DFT results

HSE06 hybrid DFT run on rhombohedral GaRhCaSr (R3m), (112̄0) facet, thickness t = 6.4 Å finished: density of states within about 0.2 eV of the Fermi level = 0.680 states/eV per atom